formula	space group	functional	mean radius of the first coordination shell around the rhenium site [Å]
ordered TaReS₂.₅Te₁.₅	Cm	PBE+D3(BJ)	2.413